First-principles data

AlN, silicon–nitrogen defect pair (Si(Al)–N(i)), spin-1/2 center with charge -1 and roughly C1 symmetry by HSE06 hybrid DFT (remark: this charge is never the stable one) -> sum of Al atomic spin populations 0.29 electrons, sum of N atomic spin populations 0.39 electrons, sum of Si atomic spin populations 0.32 electrons
α-Al2O3 (R-3c), nickel atom occupying an aluminum lattice site (Ni(Al)), spin-1/2 center with charge -2 and roughly C1 symmetry by DD-PBE0 on HSE06 geometries -> sum of Al atomic spin populations 0.00 electrons, sum of Ni atomic spin populations 0.95 electrons, sum of O atomic spin populations 0.05 electrons